DFT results

When the band of the wag of SiH2 bonded to N and O (mixed with the C-C stretch of CH3 bonded to C; one mode per cell) at the reacting site after the step O-SiMe3* + SiH2(NEt2)2 → O-SiH2(NEt2)* + SiMe3(NEt2) (earlier: SiMe3(NMe2) binds at O-H and loses NMe2 as HNMe2) on (101)-oriented alpha-cristobalite SiO2 with 4.9 Q3 Si-OH surface sites per nm² (cell area 1.6 nm²) is calculated with PBEsol (remark: not checked against measurements; the product may have lower forms; rough, from few k-points), the infrared intensity (per cell, summed over both in-plane directions) is 18 km/mol.